{"formula": "Ca1 O1 Pb1 Po1", "sg": "P4/nmm, no. 129", "xc": "GGA-PBEsol", "energy of mixing from Pb2OPo and Ca2OPo in the P4/nmm structure [meV/atom]": 131.8}
{"formula": "Ge1 O4 Sr2", "sg": "P21/m, no. 11", "case": "neutral interstitial F atom, periodic cell with 28 atoms", "xc": "AM05", "calculated widest gap near the Fermi level [eV]": 3.350, "calculated gap between filled and empty levels [eV]": 0.579}
{"formula": "As1 Na1 Te2 Zr2 (11-20) surface", "sg": "R-3m, no. 166", "case": "thickness t = 4.0 Å", "xc": "HISS+SOC", "remark": "doubtful: this k-mesh is coarse for a metal", "electron affinity [eV]": 3.97}
{"formula": "Al2 Cu2 Ir1 Pd1 Ti2", "sg": "P-4m2, no. 115", "case": "Fe-for-Pd substitution, 1-in-4 replacement", "xc": "r2SCAN+rVV10", "substitution energy [eV]": 1.36}